Computed values

- thorium dinitride (ThN₂) [C2/m]: r2SCAN meta-GGA lead of parallel spins over the best other order -60 meV per magnetic atom